Simulation summary

1. Cs2TeO4 [Pnma, No. 62]: DFT-r2SCAN electrons per atom (filled shells, O 2p) 5.0, band centre from the valence band top (filled shells, O 2p) -1.09 eV